{"formula": "Cs1 Se4 Y1", "sg": "P4/nbm", "xc": "r2SCAN+rVV10", "basal-plane hole effective mass [m_0]": 0.31}
{"formula": "Ge1 Na2 Te4 Zr1", "sg": "P2/m", "xc": "r2SCAN+rVV10", "a-axis hole effective mass [m_0]": 0.11, "m*h,b [m_0]": 0.40, "hole effective mass mh* normal to the (001) plane [m_0]": 0.92}
{"formula": "Br12 Cd5 Zn1", "sg": "C2/m", "xc": "r2SCAN+rVV10", "m*h,b [m_0]": 2.7, "effective mass of holes at 3° to the a-axis [m_0]": 2.7, "hole mass 3° off the ab-plane normal [m_0]": 4.9}
{"formula": "Ba1 Cr1 N4 Th1", "sg": "P2_1/m", "xc": "DFT-r2SCAN", "hole effective mass along a direction 4° from [101] [m_0]": 1.3, "m*h,b [m_0]": 1.7, "hole effective mass along a direction 10° from [10−1] [m_0]": 15}
{"formula": "C3H8MgN2O6", "sg": "P212121", "xc": "r2SCAN+rVV10", "hole effective mass along [001] [m_0]": 6.0, "a-axis hole effective mass [m_0]": 16, "m*h,b [m_0]": 18}
{"formula": "C6H5Br3Se", "sg": "C2/c", "xc": "r2SCAN+rVV10", "hole effective mass along [001] [m_0]": 0.33, "mh* (⊥ bc plane) [m_0]": 0.49}
{"formula": "K2CaH4", "sg": "I4/mmm", "xc": "DFT-r2SCAN", "basal-plane hole effective mass [m_0]": 5.0, "hole effective mass along [001] [m_0]": 2.5}
{"formula": "As1 Br4 Ca8 P3", "sg": "R-3m", "xc": "r2SCAN+rVV10", "basal-plane hole effective mass [m_0]": 1.6, "hole effective mass along [001] [m_0]": 3.5}
{"formula": "BaYAuTe3", "sg": "Cmcm", "xc": "r2SCAN+rVV10", "a-axis hole effective mass [m_0]": 0.18, "hole effective mass along [001] [m_0]": 0.70, "m*h,b [m_0]": 0.87}
{"formula": "RaCu2S2", "sg": "I4/mmm", "xc": "DFT-r2SCAN", "basal-plane hole effective mass [m_0]": 0.96, "hole effective mass along [001] [m_0]": 6.3}
{"formula": "Ag1 Cd1 Cl4 Rb1", "sg": "P2_1/m", "xc": "r2SCAN+rVV10", "m*h,b [m_0]": 0.86, "hole effective mass along [001] [m_0]": 36}
{"formula": "F7 H1 Rb2 Ti1", "sg": "P2_1/m", "xc": "DFT-r2SCAN", "m*h,b [m_0]": 12}
{"formula": "Ge1 Hf1 Te3", "sg": "Pnma", "xc": "r2SCAN+rVV10", "m*h,b [m_0]": 0.47, "hole effective mass along [001] [m_0]": 2.1, "a-axis hole effective mass [m_0]": 2.1}
{"formula": "C13H13NOS", "sg": "Pc", "xc": "r2SCAN+rVV10", "hole effective mass along [001] [m_0]": 5.0, "m*h,b [m_0]": 6.4}
{"formula": "Ca2 P4 Ru1", "sg": "Pbca", "xc": "DFT-r2SCAN", "hole effective mass along [001] [m_0]": 0.76, "a-axis hole effective mass [m_0]": 0.87, "m*h,b [m_0]": 3.1}
{"formula": "Cu3 S3 Se1 V1", "sg": "R3m", "xc": "DFT-r2SCAN", "basal-plane hole effective mass [m_0]": 0.87, "hole effective mass along [001] [m_0]": 0.89}
{"formula": "Hf2 N2 O1", "sg": "P2_1/m", "xc": "DFT-r2SCAN", "a-axis hole effective mass [m_0]": 0.17, "m*h,b [m_0]": 0.81}
{"formula": "Li1 Na1 O7 Ti3", "sg": "Fmmm", "xc": "DFT-r2SCAN", "a-axis hole effective mass [m_0]": 0.85, "m*h,b [m_0]": 1.6, "hole effective mass along [001] [m_0]": 22}
{"formula": "Cd2UTcO8", "sg": "Cmmm", "xc": "DFT-r2SCAN", "hole effective mass along [001] [m_0]": 1.1, "m*h,b [m_0]": 3.0, "a-axis hole effective mass [m_0]": 4.2}
{"formula": "Co2 K6 O7", "sg": "P2_1/c", "xc": "r2SCAN+U", "hole eff. mass (12° from c) [m_0]": 10, "effective hole mass along a direction tilted 12° from the normal to the b–c plane [m_0]": 25}
{"formula": "Cs1 F5 Mg1 Pd1", "sg": "Imma", "xc": "DFT-r2SCAN", "a-axis hole effective mass [m_0]": 0.50, "hole effective mass along [001] [m_0]": 19, "m*h,b [m_0]": 26}
{"formula": "Ni1 O3 Si1", "sg": "C2/c", "xc": "r2SCAN+U", "hole effective mass along [001] [m_0]": 1.6, "m*h,b [m_0]": 3.4}
{"formula": "Ac1 N4 Np1 Sr2", "sg": "P2/m", "xc": "DFT-r2SCAN", "m*h,b [m_0]": 1.5}
{"formula": "Ac1 N3 Zn3", "sg": "P6_3/m", "xc": "DFT-r2SCAN", "basal-plane hole effective mass [m_0]": 1.2, "hole effective mass along [001] [m_0]": 0.15}
{"formula": "NaZnVCl6", "sg": "P-31c", "xc": "r2SCAN+U", "basal-plane hole effective mass [m_0]": 8.3}
{"formula": "GaBr2", "sg": "R3c", "xc": "r2SCAN+rVV10", "basal-plane hole effective mass [m_0]": 3.5, "hole effective mass along [001] [m_0]": 1.4}
{"formula": "F4 Ti1", "sg": "P-1", "xc": "r2SCAN+rVV10", "hole eff. mass (5° from c) [m_0]": 5.1, "mh* (12° from b) [m_0]": 20, "effective hole mass along a direction tilted 6° from the normal to the b–c plane [m_0]": 32}
{"formula": "Cl8 Cu1 K1 Pu2", "sg": "P-1", "xc": "r2SCAN+rVV10", "effective mass of holes at 22° to the a-axis [m_0]": 13, "hole effective mass along a direction 10° from [110] [m_0]": 28}
{"formula": "SrYIO6", "sg": "P-31c", "xc": "DFT-r2SCAN", "basal-plane hole effective mass [m_0]": 5.3, "hole effective mass along [001] [m_0]": 11}
{"formula": "Ba2 O5 Sb2", "sg": "Pnma", "xc": "DFT-r2SCAN", "hole effective mass along [001] [m_0]": 0.66, "m*h,b [m_0]": 4.0, "a-axis hole effective mass [m_0]": 34}
{"formula": "K3 Lu1 O8 V2", "sg": "P2_1/m", "xc": "DFT-r2SCAN", "m*h,b [m_0]": 9.0, "effective hole mass along a direction tilted 33° from the normal to the b–c plane [m_0]": 13}
{"formula": "Ba2CdTe2F2", "sg": "P-4m2", "xc": "r2SCAN+rVV10", "basal-plane hole effective mass [m_0]": 0.66, "hole effective mass along [001] [m_0]": 47}